BAl6N6Sb (R3m) by r2SCAN → calculated density 3.751 g/cm³, average nearest-neighbor distance ⟨d_NN⟩ 1.881 Å, a-axis lattice constant 3.029 Å, length of lattice vector c 63.26 Å, average distance from the N site to the atoms in its nearest-neighbour shell 1.851 Å